Calculated properties

Calculations on antifluorite Rb2Se ((001) biaxial strain, ε∥ = +2.4%, ε⊥ = 0) with GW (G0W0@PBE) yield a theoretical band gap Eg of 3.2 eV.